[r²SCAN] rhombohedral CdGaSbSe(11-20) surface in R3m, 6.5-Å-thick slab: surface energy per unit area = 0.5 J/m²
[HSEsol] tetragonal TiNi3Al4(1 0 0) surface in I4/mmm, 5.8-Å-thick slab (remark: doubtful: it includes the strain energy of another functional's geometry): surface energy per unit area = 2.0 J/m²
[MACE-MPA-0 (machine-learned potential)] alpha-OsP4(0 1 0) surface, 18.7-Å-thick slab: surface energy per unit area = 1.4 J/m²
[BEEF-vdW] orthorhombic CdHgSeTe(0 1 0) surface in Pmc21, 7.7-Å-thick slab (remark: doubtful: it includes the strain energy of another functional's geometry): surface energy per unit area = 0.2 J/m²
[GGA-PBEsol] Y4BiTe3 in I4/mmm, (100) surface, 15.3 Å film: surface energy per unit area = 0.4 J/m²
[MACE-MPA-0 (machine-learned potential)] orthorhombic PbO2(1 0 0) surface in Pnma, 16.3-Å-thick slab: surface energy per unit area = 0.5 J/m²
[HSE] tetragonal Zr3Fe2Au(1 0 1) surface in P4/mmm, 11.8-Å-thick slab (remark: doubtful: it includes the strain energy of another functional's geometry): surface energy per unit area = 2.1 J/m²
[r²SCAN] CoAl2TeO8 in Cmmm, (010) surface, 9.5 Å film: surface energy per unit area = 0.8 J/m²
[GGA-PBEsol] tetragonal Zr2TiGa2(1 0 0) surface in P4/mbm, 10.5-Å-thick slab: surface energy per unit area = 2.3 J/m²
[r²SCAN] rhombohedral Ru4Co(10-11) surface in R-3m, 9.1-Å-thick slab (remark: doubtful): surface energy per unit area = 2.9 J/m²
[r²SCAN] tetragonal AgIn4(1 1 0) surface in I4/m, 9.8-Å-thick slab (remark: doubtful: the cells may differ in a second way, such as a distortion that only some of them made, so their differences needn't come from the stated change): surface energy per unit area = 0.3 J/m²
[optPBE-vdW] orthorhombic HfZn2Ga2(0 0 1) surface in Cmcm, 7.7-Å-thick slab (remark: doubtful: it includes the strain energy of another functional's geometry): surface energy per unit area = 1.5 J/m²
[GGA-PBEsol] Ta2S3 in P21/m, (110) surface, 8.6 Å film: surface energy per unit area = 1.7 J/m²
[GGA-PBEsol] Fe3As in P63/mmc, (0001) surface, 4.2 Å film: surface energy per unit area = 1.4 J/m²
[LDA] tetragonal Ir8Pd(1 1 0) surface in I4/mmm, 11.5-Å-thick slab (remark: doubtful: it includes the strain energy of another functional's geometry): surface energy per unit area = 3.9 J/m²
[WC] WPd4 in R-3m, (10-11) surface, 4.8 Å film (remark: doubtful: it includes the strain energy of another functional's geometry): surface energy per unit area = 2.2 J/m²
[GGA-PBEsol] tetragonal LaAg4Al2(1 0 0) surface in I4/mmm, 10.4-Å-thick slab: surface energy per unit area = 1.2 J/m²
[MACE-MPA-0 (machine-learned potential)] monoclinic Ca3Mg2Ga4(1 1 0) surface in C2/m, 12.4-Å-thick slab: surface energy per unit area = 0.8 J/m²
[AM05] orthorhombic Zr5CN4(0 1 0) surface in Immm, 9.1-Å-thick slab (remark: doubtful: it includes the strain energy of another functional's geometry): surface energy per unit area = 1.6 J/m²
[HSE] monoclinic Co7Ga3(0 1 0) surface in C2/m, 8.1-Å-thick slab (remark: doubtful: it includes the strain energy of another functional's geometry): surface energy per unit area = 1.5 J/m²
[WC] tetragonal Sr8Ag(0 0 1) surface in I4/mmm, 6.6-Å-thick slab (remark: doubtful: it includes the strain energy of another functional's geometry): surface energy per unit area = 0.6 J/m²
[r²SCAN] LaYS2 in R-3m, (11-20) surface, 7.9 Å film: surface energy per unit area = 1.1 J/m²
[r²SCAN] tetragonal Pd5Ag4Zn(1 1 0) surface in P4/mmm, 6.0-Å-thick slab: surface energy per unit area = 1.4 J/m²
[r²SCAN] rhombohedral IrAlF6(10-10) surface in R-3, 4.3-Å-thick slab: surface energy per unit area = 0.8 J/m²